HSE06 run on an O vacancy in amorphous In-Ga-Zn oxide (In:Ga:Zn = 2:3:1), 174-atom sample no. 7, Fermi level at the conduction band minimum, against ½O2 (remark: a learned potential made the glass; not checked against measurements; a lower path may be missing) finished: E_f + E_m (lowest formation energy, long-range migration barrier), q = +2 = 3.69 eV
HSE06 (relaxed in HSE06) run on O vacancy in low-density a-InGaZnO₄ (density 5.24 g/cm³), sample #4 (168 atoms), Fermi level at the CBM, relative to ½O₂ (remark: a learned potential made the glass; not checked against measurements) finished: E_f + E_m (lowest formation energy, long-range migration barrier), q = +2 = 4.11 eV